## gallium telluride (GaTe), sheet
HSE06 results
electron affinity χ: 3.33 eV

## triclinic O$_4$Sn$_3$Zn [P$\bar{1}$]
r2SCAN results
mean atomic volume: 17.7 Å^3/atom

## tetragonal B$_5$CLa [P4mm], V$_{\mathrm{La}}^{0}$, 56-atom cell
r2SCAN results
density of states N(E) averaged over approximately E$_F$ ± 0.4 eV: 0.183 states/eV per atom

## Al2GaPSb2 [I-4m2]
LDA results
mean atomic volume: 25.1 Å^3/atom